Simulation summary

CSe2 in Pa-3; r²SCAN+rVV10; energy per atom referenced to the Cmce structure: 920.5 meV per atom